We ran GGA-PBEsol on tetragonal YPtZn in #107 (remark: without LO-TO splitting) and found that its highest optical phonon frequency at Γ is 218 cm^-1.
We ran r2SCAN meta-GGA on the (100) surface plane of tetragonal Ca2CuO2Cl2 in #139 (7.7 Å thick) and found that its N(E) within ~0.2 eV of E_F is 0.259 states/eV per atom.
We ran HSE06 hybrid DFT on a nitrogen-on-sulfur substitution (site 1 of 2) in trigonal SnSSe in #156 (site fraction 1/8) and found that its calculated E_LUMO − E_HOMO is 0.666 eV, its M_tot per cell is 1 μ_B and its maximum spin magnetic moment on a single atom is 0.591 μ_B.
When a neutral nitrogen vacancy (next to 2 Cr and 4 Ti) in tetragonal TiCrN2 in #123 (32-atom supercell) is calculated with rSCAN, the N(E) within ~0.4 eV of E_F is 0.302 states/eV per atom, the near-E_F spin polarization is -13.47 %, the M_tot per cell is 21.23 μ_B and the maximum spin magnetic moment on a single atom is 2.840 μ_B.